DFT results

GeSi3 (space group P-4m2), +2% biaxial strain in the (100) plane, other dimensions held by GFN1-xTB (tight binding) -> ΔE vs. the undeformed cell 10.12 meV/atom, mean in-plane stress σ∥ (positive = tensile) 3.369 GPa
Fe3Co2 (space group C2/m), +2% biaxial strain in the (010) plane, other dimensions held by PBE (remark: doubtful) -> ΔE vs. the undeformed cell 10.65 meV/atom